{"compound": "Mg₂TiTa₂N₆", "space_group": "C2/m, monoclinic", "method": "DFT (r2SCAN)", "mean Bader charge on magnesium atoms [e]": 1.73, "mean Bader charge on titanium atoms [e]": 2.08, "mean Bader charge on tantalum atoms [e]": 2.61, "mean Bader charge on nitrogen atoms [e]": -1.79}